La5Si3O (No. 193), F(O) center, substituted fraction x = 1/4 by SevenNet-l3i5 (machine-learned potential) → substitution energy 0.1 eV
Nb5Ga4 (No. 193), In(Ga) center (9-fold site), substituted fraction x = 1/16 by rev-vdW-DF2 (remark: doubtful: it includes the strain energy of another functional's geometry) → substitution energy 1.1 eV
rhombohedral lanthanum aluminum oxide (No. 167), B(Al) center, substituted fraction x = 1/8 by PET-OMat-S (machine-learned potential) → substitution energy 3.7 eV
Ti2InN (No. 194), Na(In) center, substituted fraction x = 1/8 by PET-OMat-S (machine-learned potential) → substitution energy 1.6 eV
Ti10Ge3Si3 (Amm2), Ga substituting for Si (site 2 of 2), 1 in 6 by r²SCAN+SOC (remark: doubtful: it includes the strain energy of another functional's geometry) → substitution energy 0.8 eV
ytterbium nickel borocarbide (No. 139), P(C) center, substituted fraction x = 1/5 by PET-OMat-S (machine-learned potential) → substitution energy 1.4 eV
In3Ga2N5 (No. 44), O(N) center (site 3 of 3), substituted fraction x = 1/15 by DFT-HSE06 (remark: doubtful: it includes the strain energy of another functional's geometry) → substitution energy -1.9 eV
FeCo2Ga (Fm-3m), Rh substituting for Fe, 1 in 8 by DFT-r2SCAN (remark: doubtful: it includes the strain energy of another functional's geometry) → substitution energy 1.0 eV
RbKHgTe (No. 216), Sr(K) center, substituted fraction x = 1/8 by DFT-r2SCAN (remark: doubtful) → substitution energy 0.2 eV
Cr2Ta2C3 (No. 2), W(Ta) center, substituted fraction x = 1/10 by DFT-r2SCAN → substitution energy 1.6 eV
Ca2PdIn (No. 123), Hg(In) center, substituted fraction x = 1/8 by DFT-HSE06 → substitution energy -0.2 eV
Ba6Ni5O15 (No. 155), Pd(Ni) center (site 2 of 3), substituted fraction x = 1/5 by DFT-r2SCAN (remark: doubtful) → substitution energy 1.1 eV
D022 TaPd3 (I4/mmm), Nb substituting for Ta, 1 in 9 by PET-OMat-S (machine-learned potential) → substitution energy 0.2 eV
PtPdCuSn (No. 119), Au(Pt) center, substituted fraction x = 1/8 by DFT-PBEsol → substitution energy 0.9 eV
Pd2In3 (P-3m1), Pt substituting for Pd, 1 in 12 by DFT-PBEsol → substitution energy 0.0 eV
HfTi3Al2 (No. 164), Ga(Al) center, substituted fraction x = 1/12 by optPBE-vdW (remark: doubtful: it includes the strain energy of another functional's geometry) → substitution energy -0.2 eV
GeSi5 (No. 3), C(Ge) center, substituted fraction x = 1/8 by AM05 (remark: doubtful: it includes the strain energy of another functional's geometry) → substitution energy 1.2 eV
wurtzite-stannite Cu2HgGeS4, Sn(Ge) center, substituted fraction x = 1/4 by r²SCAN+SOC (remark: doubtful: it includes the strain energy of another functional's geometry) → substitution energy 0.0 eV
wurtz-stannite Ag2CdSiS4, Hf(Cd) center, substituted fraction x = 1/4 by DFT-r2SCAN → substitution energy 0.8 eV
AuCuSn2 (No. 2), Sb(Sn) center (site 3 of 3), substituted fraction x = 1/12 by optPBE-vdW (remark: doubtful: it includes the strain energy of another functional's geometry) → substitution energy 0.1 eV
RhAl3 (No. 194), Ga(Al) center (3-fold site), substituted fraction x = 1/24 by PET-OMat-S (machine-learned potential) → substitution energy 0.4 eV
Ga2SeS (No. 160), P(S) center, substituted fraction x = 1/7 by PET-MAD-S 1.6 (machine-learned potential) (remark: doubtful: it includes the strain energy of another functional's geometry) → substitution energy 1.4 eV
Mg3Zn5O8 (No. 160), Y(Mg) center (site 3 of 3), substituted fraction x = 1/9 by r²SCAN+SOC → substitution energy 0.0 eV
Ca3YAl8 (No. 156), Si(Al) center (site 3 of 4), substituted fraction x = 1/24 by DFT (LDA) (remark: doubtful: it includes the strain energy of another functional's geometry) → substitution energy -0.1 eV